Simulation summary

[DFT-PBE] FeNiGe2 (Pmc21): magnetic moment per atom = 0.26 Bohr magnetons per atom